When VCrInC (P-3m1) is calculated with DFT (r2SCAN), the mean Bader effective charge QB of V is 1.19 e, the mean Bader effective charge QB of Cr is 1.03 e, the mean Bader effective charge QB of In is -0.46 e and the mean Bader effective charge QB of C is -1.76 e. We ran hybrid DFT (HSE06) on Cs1 Te3 Y1 Zn1 (No. 63) and found that its computed band-gap energy is 2.11 eV. We ran DFT (r2SCAN) on MgCdZn2S4 (I-42m) and found that its m*_DOS (electrons) is 0.22 m_e, its effective density of states in the conduction band at 300 K is 2.5e+18 cm^-3, its spacing of the two lowest CBs is 1.24 eV, its mh* is 1.0 m_e, its hole DOS effective mass is 2.4 m_e and its VB effective density of states at 300 K is 9.1e+19 cm^-3. When huntite-type SmFe₃(BO₃)₄ is calculated with r2SCAN+U, the conduction-band effective mass is 33.00 m_e. When ZnGeAs2 (R3m) is calculated with DFT (r2SCAN), the reflectance at a wavelength of 450 nm is 37 %, the reflectance at a wavelength of 550 nm is 33 %, the reflectance at a wavelength of 633 nm is 31 % and the reflectance at a wavelength of 650 nm is 31 %. When N2 Pd1 Zr4 (No. 63) is calculated with DFT (r2SCAN), the absorptive part of the interband relative permittivity at 3 eV is 11 and the absorptive part of the interband relative permittivity at 5 eV is 8.9. When K2 Ni1 Sb2 (No. 63) is calculated with r2SCAN + SOC, the energy separation of the spin-split valence bands is 0.00 meV, the valence-band spin-splitting constant is 0.00 eV Å, the conduction-band spin splitting is 0.00 meV and the CB spin-splitting coefficient α is 0.00 eV Å. When B1 Bi1 Hf2 (No. 194) is calculated with DFT (r2SCAN), the shear modulus G is 61.1 GPa, the modulus of elasticity is 156 GPa, the Poisson's ratio is 0.28, the ρ is 12.5 g/cc, the bulk modulus is 118 GPa and the Ranganathan–Ostoja-Starzewski anisotropy index is 0.08. We ran r2SCAN shifted to the HSE06 gap on Cs1 F8 I1 (No. 129) and found that its ordinary-ray index of refraction at a wavelength of 589 nm is 1.54 and its c-axis refractive index at 589 nm is 1.50. When Na4Ba3P4 (Immm) is calculated with hybrid DFT (HSE06), the computed direct band gap is 1.07 eV and the computed Eg^SOC is 0.91 eV. We ran DFT (r2SCAN) on La1 Ni2 P1 Sn1 (No. 129) and found that its shortest Ni–P distance is 2.31 Å, its shortest Ni–Sn distance is 2.53 Å and its shortest La–Ni distance is 3.09 Å. We ran r2SCAN+rVV10 on I6 Pa1 Pd1 (No. 12) and found that its me* along c is 0.27 m_e and its me*[010] is 10 m_e.